- the gas-phase dissociative electron attachment e⁻ + Al(EtCp)Me2 → Al(EtCp)Me + CH3⁻: r2SCAN-D4//ωB97X-D3(BJ) (remark: not checked against measurements) thermochemical threshold energy at 0 K 3.15 eV
- diamond cubic silicon, B interstitial (B_i), in the q = +1 charge state: DFT (PBEsol) (remark: from a small supercell, whose images affect the defect strongly) on-site force constant of B (softest direction) 7.3 eV/Å², on-site force constant of B (intermediate direction) 7.3 eV/Å², on-site force constant of B (stiffest direction) 16.3 eV/Å²
- alpha-quartz silica, pair made of substitutional Al on the Si site and substitutional C on the O site (AlSi–CO), in the q = +1 charge state: r2SCAN meta-GGA (remark: such values missed their lab check) initial-state Si 2p binding-energy shift from the perfect crystal (one atom 3.9 Å from the defect's centre) 1.45 eV, initial-state Si 2p binding-energy shift from the perfect crystal (one atom 4.0 Å from the defect's centre) 1.37 eV, initial-state O 1s binding-energy shift from the perfect crystal (one atom 4.4 Å from the defect's centre) 1.18 eV
- a-In–Ga–Zn–O with cation ratio In:Ga:Zn = 2:1:1, Zn atom (neighbours O at 1.94, 2.00 and 2.09 Å; H at 1.54 Å; nearest metal Ga at 3.03 Å; 1.54 Å from the defect) at interstitial H (charge -1; as H on metal; nearest metals Zn at 1.5 Å, Ga at 2.1 Å, In at 2.6 Å, In at 3.2 Å and Ga at 3.5 Å): r2SCAN ΔSCF (remark: not checked against measurements; a learned potential made the glass; usually not the lowest form at this charge; without the cell's charged background, about 0.2 eV higher per unit of positive charge) core-level Zn 2p binding-energy shift (relative to its element's mean in the defect-free film) 0.06 eV
- bare Cu(111), reaction [C2H5S]* + HfCp(NMe2)3 → NMe2* + [C2H5S]Hf(C5H5)(NMe2)2 (HfCp(NMe2)3 = (cyclopentadienyl)tris(dimethylamido)hafnium) at a full inhibitor layer of ethanethiol (bound by EtSH → C2H5S* + ½ H2; 6.1 per nm²), 1.48 nm² cell: rev-vdW-DF2//r2SCAN+rVV10 (remark: not checked against measurements; a higher saddle may lie on the way; a surface atom is drawn up, over an unknown barrier; an inhibitor lifts off the surface, over an unknown barrier; an unconfirmed saddle) transition-state energy (relative to the separated reactants) 2.09 eV, activation barrier (from the adsorbed state) 2.55 eV
- MoSi2 (molybdenum disilicide), step edge parallel to [1-11] between (110) terraces, C11b structure, unreconstructed, one layer high, from the vicinal (2 1 -1) surface with terraces 5.9 Å wide, third lowest-energy edge termination in PBEsol at midway chemical potentials, whose least coordinated atom is Mo with 5 neighbours, with 1 fewer Si atom per period than the crystal and its terraces would have: LDA on rescaled PBEsol geometries (remark: such dipoles came out smaller than the few measured ones) step dipole moment per period (positive if it lowers the work function) 0.341 D
- Ru(EtCp)2 adsorbed on bare Ti(0001), molecular adsorbate, areal density 0.84 nm⁻²: r2SCAN+rVV10 (remark: this method missed its lab check; partly dissociated, with a bond stretched by over 18%; may include a change of the slab's magnetic state; the slab's magnetism is unchecked; the slab's magnetism is probably much exaggerated; at best metastable, as a reacted form is lower in r2SCAN+rVV10) adsorption energy (negative if bound) -3.88 eV
- CpH adsorbed on Ni(111): r2SCAN+rVV10//rev-vdW-DF2 (remark: the same calculation in rev-vdW-DF2 missed its lab check on binding energies) harmonic free energy of adsorption at 10 Pa (200 °C) -0.56 eV, harmonic free energy of adsorption at 10 Pa (300 °C) -0.29 eV, harmonic free energy of adsorption at 10 Pa (400 °C) -0.02 eV
- reaction MoCp(CO)2* → Mo(CO)2* + (Cp)* on Mo(110): rev-vdW-DF2 (remark: this method puts whole depositions too far uphill) reaction energy (each species adsorbed separately) 0.60 eV
- fluorinated (010)-oriented beta-phase Ga2O3, fluorine areal density 11.6×10¹⁴ cm⁻², ligand transfer F* + Al(CH3)3 → CH3* + AlF(CH3)2, which hands CH3 to a top Ga atom (originally bonded to 3 F and 2 O; already with 2 CH3 in place of as many F; already 2.8 Å from its original site), in-plane supercell area: 1.37 nm2: RPBE//r2SCAN+rVV10 (remark: r2SCAN+rVV10 missed its lab check on barriers; a barrierless path may exist; a higher saddle may lie on the way; a lower path may exist; a surface atom is also pulled from its site; other bonds change too; the surface is metastable, as it has a lower form) overall barrier (largest rise from any state to a later one, desorption included) 1.24 eV
- CH2CH adsorbed on the Rh(111) surface precovered with 4.0 × 10^14 CH/cm², periodic surface cell of 1.01 square nanometres: rev-vdW-DF2 net Bader charge on the adsorbate -0.19 e, work function change on adsorption -0.23 eV, highest harmonic wavenumber of the adsorbate 2978 cm-1
- (11-24) twin interface in WC with the WC-type structure: r2SCAN meta-GGA (remark: not checked against measurements; a lower structure may exist) work of separation 5.13 J/m²
- Cu substitution for Si at the (110) TB in MnP-type NiSi, X_Si substitutional at the GB, distance to GB plane 1.0 Å, one X atom per 0.68 nm²: r2SCAN meta-GGA (remark: not checked against measurements) segregation energy from a substitutional site in bulk NiSi (negative if bound) -0.29 eV
- reactant complex of the gas-phase protolysis Pt(CH3)2(cod) + HCOOH → Pt(HCOO)(CH3)(cod) + CH4, singlet; cod: 1,5-cyclooctadiene: PBE0-D3(BJ)//ωB97X-D3(BJ) (remark: not checked against measurements) enthalpy at 298 K relative to the separated reactants -35.6 kJ/mol
- orthorhombic Pd3Pb2As in Cmc2_1, No. 36, r²SCAN geometry, cell setting with c < b < a: r2SCAN + Boltzmann transport with a constant mean free path (remark: not checked against measurements) transverse orbital magnetoresistance Δρ/ρ (averaged over three axes, with field times mean free path at 100 T nm) 2.0 %, transverse orbital magnetoresistance Δρ/ρ (averaged over three axes, with field times mean free path at 1000 T nm) 47 %, longitudinal orbital magnetoresistance Δρ/ρ (averaged over three axes, with field times mean free path at 100 T nm) 0.70 %, longitudinal orbital magnetoresistance Δρ/ρ (averaged over three axes, with field times mean free path at 1000 T nm) 13 %
- clean monoclinic HfO2(-111) surface, band of the rock of CH3 bonded to N (the highest in wavenumber of 3 such; one mode per cell) at the reacting site after the step SiMe3(NMe2) → SiMe3* + NMe2*, slab model with a cell area of 1.3 nm²: r2SCAN+rVV10 (remark: such values missed their lab check in r2SCAN+rVV10; the product may have lower forms) harmonic wavenumber 1205 cm-1